DFT results

* Mg3BN3 [#123], Co substitutional on B, 1 in every 8 substituted: GGA-PBEsol net spin moment of the cell 0.000 μB, largest spin moment on one atom 1.140 μB